| Crystal | Symmetry | System | Functional | Electron affinity [eV] | measured |
|---|---|---|---|---|---|
| orthorhombic TlI | - | (010) surface plane, terminated by Tl over I, from the bulk band edges | r2SCAN+rVV10 | 2.89 | TlI (Cmcm): electron affinity 3 eV (p-type) |
| HfGe2F8 | #12 | (001) surface plane, terminated by Ge over F, from the bulk band edges | r2SCAN+rVV10 | 2.15 | - |
| La2MoN4 | #14 | (001) surface plane, terminated by LaN over N, from the bulk band edges | r²SCAN | 1.35 | - |
| Bi2InCrO6 | #14 | (10-1) surface plane, terminated by 2 O over O, Bi2InCr, O, 2 O and O, from the bulk band edges | r2SCAN+U | 3.15 | - |